First-principles data

1. monoclinic Y<sub>3</sub>Sc<sub>2</sub>InN<sub>6</sub> (space group C2), Sr<sub>Y</sub> (site 1 of 3), 1-in-9 replacement: DFT (PBEsol) substitution energy 3.93 eV
2. rhombohedral Sc<sub>2</sub>AuAl<sub>3</sub> (space group R-3m), Pd<sub>Au</sub>, 1-in-8 replacement: r²SCAN+SOC substitution energy -0.42 eV
3. hexagonal Ta<sub>5</sub>MoN<sub>6</sub> (space group P-6), V<sub>N</sub><sup>×</sup>, relative to the pure elements, supercell of 36 atoms: HSE06 hybrid DFT (remark: doubtful: it includes the strain energy of another functional's geometry) formation energy 2.38 eV
4. orthorhombic Hf<sub>2</sub>ZrIrAu<sub>2</sub>Al<sub>3</sub> (space group Amm2), V<sub>Zr</sub><sup>×</sup>, periodic cell with 36 atoms: OFR2 density of states within about 0.4 eV of the Fermi level 0.565 states/eV per atom
5. rhombohedral Co<sub>2</sub>AgCu (space group R3m), (11-20) facet, 6.5 Å thick film: r2SCAN meta-GGA magnetic moment 0.95 μB/atom
6. InGaAs2 (space group Pmm2), S substituting for As (next to 3 Ga and 1 In), 1 in 12: HSE06 hybrid DFT (remark: doubtful) substitution energy 0.49 eV
7. monoclinic Y<sub>2</sub>GaGe<sub>2</sub> (space group C2/m): MACE-MPA-0 (machine-learned potential) shear modulus (Hill average) 40.73 GPa, Young's modulus (Hill average) 102.0 GPa, Poisson's ratio (Hill average) 0.252, longitudinal speed of sound in a polycrystal 4.546 km/s, transverse speed of sound in a polycrystal 2.619 km/s, elastic Debye temperature 309.1 K
8. cubic Ir<sub>7</sub>Rh (space group Fm-3m), Pt<sub>Ir</sub> (next to 10 Ir and 2 Rh), 1-in-28 replacement: MACE-MPA-0 (machine-learned potential) substitution energy 0.13 eV
9. hexagonal HNiOCl (space group P6<sub>3</sub>mc): r2SCAN meta-GGA largest spin moment on one atom 1.657 μB
10. cubic Mn<sub>2</sub>CoGa (space group F-43m), Ge<sub>Ga</sub>, 1-in-8 replacement: r2SCAN meta-GGA lattice constant a 5.899 Å, mean distance from the doped site to its 8 nearest neighbours 2.543 Å, change in volume per atom 0.336 %
11. tolbachite (CuCl<sub>2</sub>), two-dimensional (2D) nanosheet, 3-layer-thick film: rev-vdW-DF2 mean distance to the nearest neighbour 2.286 Å, height between the outermost atoms 14.17 Å, mean spacing of the layers 5.711 Å
12. Co5Ge3 (space group P63/mcm), Zn substituting for Ge, 1 in 12: DFT (PBEsol) substitution energy 0.63 eV
13. tetragonal CaNi<sub>4</sub>Sn<sub>2</sub> (space group I4/mcm), Pt<sub>Ni</sub>, 1-in-16 replacement: SG4 density of states within about 0.4 eV of the Fermi level 0.676 states/eV per atom
14. monoclinic La<sub>2</sub>WMoC<sub>3</sub> (space group Cm), (010) facet, 6.8 Å thick film: r2SCAN meta-GGA work function 2.79 eV
15. trigonal HfMoGe (space group P31m), V<sub>Ge</sub><sup>×</sup> (next to 3 Hf and 6 Mo), relative to the pure elements, supercell of 27 atoms: PET-OMat-S (machine-learned potential) formation energy 3.19 eV
16. KAgReBr5Cl (space group P1): DFT (PBEsol) largest spin moment on one atom 2.082 μB, energy of mixing from KAgReCl6 and KAgReBr6 in the P312 structure -1.528 meV/atom